DFT results

crystal  symmetry  system  method  density of states N(E) averaged over approximately E$_F$ ± 0.4 eV [states/eV per atom]
NbMo  No. 65  neutral Nb monovacancy (V$_{\mathrm{Nb}}$), 32-atom host supercell  rev-vdW-DF2  0.766
Cu$_2$H  No. 12  neutral B interstitial (B$_{\mathrm{i}}$), 36-atom host supercell  GGA-PBE  0.175
Hf3Nb2C2N3  Imm2  -  GGA-PBE  0.373
hcp Pd  P63/mmc  (10-10) surface, 7.1 Å film  GGA-PBEsol  1.722